compound & space group & system & functional & result \\
\hline
Sr2ZrTiO6 & C2/m & neutral Ti-on-Sr antisite, 30-atom cell, from the pure elements & DFT-PBEsol & energy of formation 3.46 eV \\
CaRh2GeP & I4mm & - & SevenNet-0 (machine-learned potential) & lowest zone-centre optic mode frequency (negative when imaginary) 93.99 cm-1 \\
Ca₂Pb intermetallic & Pnma, no. 62 & (100) facet, 18.4 Å film & DFT-r2SCAN & CBM depth below vacuum 2.19 eV \\
TiRhAl₅ intermetallic & P4/mmm, no. 123 & Co atom occupying a Rh lattice site, 1 in 4 & r²SCAN+SOC & electronic density of states near the Fermi level (within about 0.4 eV) 0.368 states/eV per atom \\